First-principles data

InGaZnO$_{4}$ (amorphous), Zn atom (bonded to 5 O; 2.78 Å from the defect) at an O vacancy (charge +2; the missing O was bonded to 1 In and 2 Ga; nearest metals Ga at 1.9 Å, Ga at 2.2 Å, In at 2.3 Å, Zn at 2.8 Å and Zn at 2.9 Å) | HSE06 on r²SCAN geometries (remark: such values missed their lab check; a learned potential made the glass) | ⁶⁷Zn C_Q: -17.5 MHz